Simulation summary

According to r²SCAN+rVV10, the reaction O-H* + CoCp2 → O-Co(C5H5)* + CpH (CoCp2 = bis(cyclopentadienyl)cobalt) on amorphous HfO2 with 6.7 OH per nm² (1.19 nm² cell) (remark: its electronic state is in doubt; one patch of a glass that a learned potential made) has a bond distance of the new Co-O bond in the final state of 1.93 Å.